tetragonal Bi8Pt3Ca4 (space group P-4m2) was studied in r2SCAN+rVV10, where its density of states at the Fermi level equals 0.51 per eV per atom.
tetragonal ZnBeSi2P4 (space group I-4) was studied in DFT (r2SCAN), where its electron eff. mass (ab plane) equals 0.37 mₑ and its electron effective mass m_e* along the c direction equals 0.35 mₑ.
Within hybrid DFT (HSE06), tetragonal GaSr2BaO4F (space group I4/mcm) is found to have a calculated energy gap of 5.74 eV.
tetragonal Ru2TiHf3 (space group P4/mmm) was studied in DFT (r2SCAN), where its abs(m_spin) on Ti (SOC) equals 1.15 Bohr magnetons.
tetragonal Cs5HI4 (space group I4) was studied in r2SCAN+rVV10, where its size of the I NMR quadrupolar coupling C_Q equals 33.9 MHz and its I NQR frequency ν_NQR (highest line) equals 9.38 MHz.
monoclinic Al9Ni2 (space group P21/c) was studied in DFT (r2SCAN), where its avg. Bader charge (Ni) equals -4.32 e and its avg. Bader charge (Al) equals 0.96 e.
rhombohedral Pt2RbS3 (space group R-3m) was studied in r2SCAN + SOC, where its r2SCAN-calculated gap including spin-orbit effects equals 1.35 eV.
Within DFT (r2SCAN), monoclinic V6CP2 (space group C2/m) is found to have a C44 of 142 GPa, a C55 of 135 GPa, a C66 of 158 GPa, a C15 of -4.2 GPa, a C25 of 12.8 GPa and a C35 of -6.4 GPa.